Sn(OtBu)4 adsorbed on α-cristobalite SiO2(101) with 4.9 single silanols per nm², adsorbed without dissociation, 0.61/nm² by HSE06-D3//r2SCAN+rVV10 (remark: the same calculation in r2SCAN+rVV10 missed its lab check) → adsorption energy (negative if bound) -1.27 eV